DD-PBE0 on HSE06 geometries predicts that N on Ga's site in wurtzite GaN [P63mc] (charge -1, spin 1/2, about Cs symmetry, nucleus: Ga with 4 N at 1.93 to 2.14 Å, 3.08 Å from the atom with the most spin, mean of 2 alike) (remark: the isotropic part lacks core polarization) has a gallium-69 contact hyperfine constant of 14.7 MHz and a ⁶⁹Ga anisotropic hyperfine parameter b (A∥ = a + 2b) of 1.65 MHz.